Simulation summary

| compound | case | functional | remark | result |
|---|---|---|---|---|
| amorphous HfO2 with 6.7 OH/nm² | reaction [C5H7O2]* + Ru(tmm)(CO)3 → [C5H7O2]Ru(tmm)(CO)2* + CO (Ru(tmm)(CO)3 = tricarbonyl(trimethylenemethane)ruthenium) at a full inhibitor layer of acetylacetone (enol) (bound by Hacac + OH* → C5H7O2* + H2O; 3.3 per nm²), supercell area 1.19 nm², p_gas = 10 Pa | transition-state theory on r²SCAN+rVV10 | not checked against measurements; one patch of a glass that a learned potential made; with estimated vibrations | Arrhenius activation energy of the reaction from the adsorbed state (250 °C) 2.34 eV; log10 of the prefactor of the reaction from the adsorbed state in s⁻¹ (250 °C) 13.2; log10 of the rate constant of the reaction from the adsorbed state in s⁻¹ (250 °C) -9.3; log10 of the reverse rate constant in s⁻¹ (250 °C) 8.1; log10 of the reaction probability per collision (250 °C) -22.7 |
| methylated amorphous SiO2 (a model of SiOCH), with 2.8 Si-CH3 and 1.4 OH per nm² | reaction [C2H3O2]* + MoCl5 → Cl* + [C2H3O2]MoCl4 at a full inhibitor layer of acetic acid (bound by AcOH + OH* → C2H3O2* + H2O; 0.7 per nm²), 1.45 nm² cell, gas at 10 Pa | transition-state theory on optB88-vdW//r²SCAN+rVV10 | not checked against measurements; from a constrained structure, not a true saddle; one patch of a glass that a learned potential made; the slab may have a lower form; with estimated vibrations | Arrhenius activation energy of the reaction from the adsorbed state (400 °C) 1.10 eV; log10 of the rate constant of the reaction from the adsorbed state in s⁻¹ (400 °C) 3.6; log10 of the reverse rate constant in s⁻¹ (400 °C) 6.0; log10 of the reaction probability per collision (400 °C) -9.2 |
| Si(110) slab with one H adsorbed on each Si atom of the top layer | reaction Si-H* + PCl3 → Si-Cl* + PHCl2, supercell area 1.25 nm², p_gas = 10 Pa | transition-state theory on rev-vdW-DF2//r²SCAN+rVV10 | this method missed its lab check on sticking probabilities | Arrhenius activation energy of the reaction from the adsorbed state (250 °C) 1.76 eV; log10 of the rate constant of the reaction from the adsorbed state in s⁻¹ (250 °C) -4.8; log10 of the reverse rate constant in s⁻¹ (250 °C) -9.6; log10 of the reaction probability per collision (250 °C) -18.8 |
| bare Ru(0001) surface | reaction RuO4 → RuO3* + O* at a full inhibitor layer of methanesulfonic acid (bound by MeSO3H → CH3SO3* + ½ H2; 5.7 per nm²), less one molecule per cell,, supercell area 1.57 nm², p_gas = 10 Pa | transition-state theory on r²SCAN+rVV10 | not checked against measurements; from a constrained structure, not a true saddle; the inhibitors move aside, over an unknown barrier; with estimated vibrations | Arrhenius activation energy of the reaction from the adsorbed state (250 °C) 0.99 eV; log10 of the prefactor of the reaction from the adsorbed state in s⁻¹ (250 °C) 13.2; log10 of the rate constant of the reaction from the adsorbed state in s⁻¹ (250 °C) 3.7; log10 of the reverse rate constant in s⁻¹ (250 °C) 5.5; log10 of the forward rate per site in s⁻¹, ignoring the reverse reaction (250 °C) 3.6 |
| amorphous TiO2 with 4.1 OH/nm² | reaction O-H* + HfCl4 → O-HfCl3* + HCl at a full inhibitor layer of aniline (bound by aniline + OH* → C6H6N* + H2O; 2.7 per nm²), less one molecule per cell,, supercell area 1.46 nm², p_gas = 10 Pa | transition-state theory on rev-vdW-DF2//r²SCAN+rVV10 | not checked against measurements; one patch of a glass that a learned potential made; with estimated vibrations | Arrhenius activation energy of the reaction from the adsorbed state (250 °C) 0.71 eV; log10 of the rate constant of the reaction from the adsorbed state in s⁻¹ (250 °C) 6.3; log10 of the reverse rate constant in s⁻¹ (250 °C) 12.6; log10 of the reaction probability per collision (250 °C) 0.0 |
| TiN(111) ending in a complete oxygen layer at the would-be nitrogen sites, with every third O atom bonded to H | reaction O-H* + Mo(cht)(CO)3 → O-Mo(CO)3(cht·H)* (Mo(cht)(CO)3 = tricarbonyl(cycloheptatriene)molybdenum), supercell area 0.93 nm², p_gas = 10 Pa | transition-state theory on r²SCAN+rVV10 | this method missed its lab check on sticking probabilities; a higher saddle may lie on the way; a lower path may exist; crowded by its periodic images; with estimated vibrations | Arrhenius activation energy of the reaction from the adsorbed state (250 °C) 1.30 eV; log10 of the prefactor of the reaction from the adsorbed state in s⁻¹ (250 °C) 13.3; log10 of the rate constant of the reaction from the adsorbed state in s⁻¹ (250 °C) 0.8; log10 of the forward rate per site in s⁻¹, ignoring the reverse reaction (250 °C) -4.8 |
| amorphous Si3N4 with 4.3 NH2 and 4.3 NH per nm² | reaction Ge2H6 → Ge2H5* + H* (with the H going to the surface's N, opening one of the surface's Si-N bonds), 1.16 nm² cell, gas at 10 Pa | transition-state theory on rev-vdW-DF2//r²SCAN+rVV10 | this method missed its lab check on sticking probabilities; its edge-sharing tetrahedra may be unusually reactive; one patch of a glass that a learned potential made; the slab has a lower form; with estimated vibrations | Arrhenius activation energy of the reaction from the adsorbed state (250 °C) 0.64 eV; log10 of the rate constant of the reaction from the adsorbed state in s⁻¹ (250 °C) 6.7; log10 of the reverse rate constant in s⁻¹ (250 °C) 9.8; log10 of the forward rate per site in s⁻¹, ignoring the reverse reaction (250 °C) -2.1 |
| amorphous WO3 with 4.1 OH/nm² (model of the native oxide on W) | reaction O-H* + HfCl4 → O-HfCl3* + HCl at a full inhibitor layer of (dimethylamino)trimethylsilane (bound by SiMe3(NMe2) + H* → SiC3H9* + C2H7N; 2.7 per nm²), less one molecule per cell,, supercell area 1.46 nm², p_gas = 10 Pa | transition-state theory on optB88-vdW//r²SCAN+rVV10 | not checked against measurements; from a constrained structure, not a true saddle; one patch of a glass that a learned potential made; with estimated vibrations | Arrhenius activation energy of the reaction from the adsorbed state (250 °C) 1.63 eV; log10 of the rate constant of the reaction from the adsorbed state in s⁻¹ (250 °C) -2.8; log10 of the reaction probability per collision (250 °C) -9.4 |
| amorphous Al2O3 with 7.2 OH/nm² | reaction [C6H6N]* + Mo(NtBu)2(NMe2)2 → NMe2* + [C6H6N]Mo(NtBu)2(NMe2) (Mo(NtBu)2(NMe2)2 = bis(tert-butylimido)bis(dimethylamido)molybdenum) at a full inhibitor layer of aniline (bound by aniline + OH* → C6H6N* + H2O; 4.5 per nm²), supercell area 1.11 nm², p_gas = 10 Pa | transition-state theory on ωB97M-V//r²SCAN+rVV10 | not checked against measurements; a higher saddle may lie on the way; a surface atom is drawn up, over an unknown barrier; an inhibitor lifts off the surface, over an unknown barrier; crowded by its periodic images; from a constrained structure, not a true saddle; includes a rearrangement of the surface; one patch of a glass that a learned potential made; the slab has a lower form; the top may be a constrained point on the way into the layer; with estimated vibrations | Arrhenius activation energy of the reaction from the adsorbed state (250 °C) 3.51 eV; log10 of the rate constant of the reaction from the adsorbed state in s⁻¹ (250 °C) -23.7 |
| amorphous InGaZnO4 with 6.9 OH/nm² | reaction HfCl4 → HfCl3* + Cl* at a full inhibitor layer of butanethiol (bound by BuSH + OH* → C4H9S* + H2O; 5.2 per nm²), less one molecule per cell,, supercell area 1.16 nm², p_gas = 10 Pa | transition-state theory on r²SCAN+rVV10 | not checked against measurements; from a constrained structure, not a true saddle; one patch of a glass that a learned potential made; the slab has a lower form; the top may be a constrained point on the way into the layer; with estimated vibrations | Arrhenius activation energy of the reaction from the adsorbed state (250 °C) 0.73 eV; log10 of the prefactor of the reaction from the adsorbed state in s⁻¹ (250 °C) 14.6; log10 of the rate constant of the reaction from the adsorbed state in s⁻¹ (250 °C) 7.5; log10 of the reverse rate constant in s⁻¹ (250 °C) -2.7; log10 of the reaction probability per collision (250 °C) -2.1 |
| bare TiSi2(001) in the C54 phase | reaction [C2H3O2]* + Ru(tmm)(CO)3 → [C2H3O2]Ru(tmm)(CO)2* + CO (Ru(tmm)(CO)3 = tricarbonyl(trimethylenemethane)ruthenium) at a full inhibitor layer of acetic acid (bound by AcOH → C2H3O2* + H*; 3.2 per nm²), supercell area 1.57 nm², p_gas = 10 Pa | transition-state theory on optB88-vdW//r²SCAN+rVV10 | not checked against measurements; the slab has a lower form; with estimated vibrations | Arrhenius activation energy of the reaction from the adsorbed state (250 °C) 1.72 eV; log10 of the rate constant of the reaction from the adsorbed state in s⁻¹ (250 °C) -3.5; log10 of the reverse rate constant in s⁻¹ (250 °C) -1.3; Arrhenius activation energy of desorption of the gaseous product (250 °C) 0.99 eV; log10 of the rate constant of desorption of the gaseous product in s⁻¹ (250 °C) 6.1; log10 of the reaction probability per collision (250 °C) -15.4 |
| bare Pt(111) surface | reaction [C2H4O]H* + MoCl5 → [C2H4O]MoCl4* + HCl at a full inhibitor layer of ethanol (bound by EtOH → C2H5O* + ½ H2; 4.2 per nm²), supercell area 1.67 nm², p_gas = 10 Pa | transition-state theory on rev-vdW-DF2//r²SCAN+rVV10 | not checked against measurements; the reference layer relaxed to a lower form; with estimated vibrations | Arrhenius activation energy of the reaction from the adsorbed state (400 °C) 1.00 eV; log10 of the rate constant of the reaction from the adsorbed state in s⁻¹ (400 °C) 5.7; log10 of the reaction probability per collision (400 °C) -7.2 |
| amorphous Ta2O5 with 4.7 OH per nm² | reaction O-H* + HfI4 → O-HfI3* + HI, 1.27 nm² cell, gas at 10 Pa | transition-state theory on r²SCAN+rVV10 | this method missed its lab check on sticking probabilities; includes a surface proton's move; one patch of a glass that a learned potential made; the slab has a lower form | Arrhenius activation energy of the reaction from the adsorbed state (250 °C) 0.73 eV; log10 of the prefactor of the reaction from the adsorbed state in s⁻¹ (250 °C) 11.5; log10 of the rate constant of the reaction from the adsorbed state in s⁻¹ (250 °C) 4.5 |
| bare Cu(111) surface | reaction HfCl4 → HfCl3* + Cl* at a full inhibitor layer of trichloro(propyl)silane (bound by Si(nPr)Cl3 → SiC3H7Cl2* + Cl*; 2.0 per nm²), less one molecule per cell,, supercell area 1.48 nm², p_gas = 10 Pa | transition-state theory on rev-vdW-DF2//r²SCAN+rVV10 | not checked against measurements; with estimated vibrations | Arrhenius activation energy of the reaction from the adsorbed state (250 °C) 0.44 eV; log10 of the rate constant of the reaction from the adsorbed state in s⁻¹ (250 °C) 8.9; log10 of the reverse rate constant in s⁻¹ (250 °C) 10.3; log10 of the forward rate per site in s⁻¹, ignoring the reverse reaction (250 °C) 4.1 |
| Cu2O(100) with 5.6 bridging OH/nm² (model of native copper oxide) | reaction O-H* + MoCl5 → O-MoCl4* + HCl at a full inhibitor layer of (dimethylamino)trimethylsilane (bound by SiMe3(NMe2) + H* → SiC3H9* + C2H7N; 2.8 per nm²), less one molecule per cell,, supercell area 1.43 nm², p_gas = 10 Pa | transition-state theory on rev-vdW-DF2//r²SCAN+rVV10 | not checked against measurements; with estimated vibrations | Arrhenius activation energy of the reaction from the adsorbed state (400 °C) 0.81 eV; log10 of the rate constant of the reaction from the adsorbed state in s⁻¹ (400 °C) 6.9; log10 of the reverse rate constant in s⁻¹ (400 °C) 8.8; log10 of the reaction probability per collision (400 °C) 0.0 |
| bare W(110) surface | reaction Hf(NEtMe)4 → C12H31HfN4* + H* (by C-H scission; Hf(NEtMe)4 = tetrakis(ethylmethylamido)hafnium) at a full inhibitor layer of butanal (bound by butanal → C4H7O* + ½ H2; 4.0 per nm²), less one molecule per cell,, supercell area 1.48 nm², p_gas = 10 Pa | transition-state theory on rev-vdW-DF2//r²SCAN+rVV10 | not checked against measurements; with estimated vibrations | Arrhenius activation energy of the reaction from the adsorbed state (250 °C) 0.62 eV; log10 of the rate constant of the reaction from the adsorbed state in s⁻¹ (250 °C) 3.4; log10 of the reaction probability per collision (250 °C) -9.2 |
| amorphous Si2N2O surface model with NH2, OH and NH groups at respective areal densities of 1.7, 3.4 and 3.4 nm⁻² | reaction O-H* + GeH4 → O-GeH3* + H2, supercell area 1.18 nm², p_gas = 10 Pa | transition-state theory on r²SCAN+rVV10 | this method missed its lab check on sticking probabilities; its edge-sharing tetrahedra may be unusually reactive; one patch of a glass that a learned potential made; the slab has a lower form | Arrhenius activation energy of the reaction from the adsorbed state (250 °C) 1.56 eV; log10 of the prefactor of the reaction from the adsorbed state in s⁻¹ (250 °C) 11.1; log10 of the rate constant of the reaction from the adsorbed state in s⁻¹ (250 °C) -3.9; log10 of the reverse rate constant in s⁻¹ (250 °C) -5.6; log10 of the reaction probability per collision (250 °C) -16.4 |